Computed values

| Compound | Space group | Method | Mean Bader atomic volume of lanthanum [Å^3] | Mean Bader atomic volume of nickel [Å^3] | Mean Bader atomic volume of ruthenium [Å^3] | Mean Bader atomic volume of silicon [Å^3] |
|---|---|---|---|---|---|---|
| La₄Ni₃RuSi₄ | P-4m2, No. 115 | DFT-r2SCAN | 25.5 | 13.7 | 18.9 | 21.0 |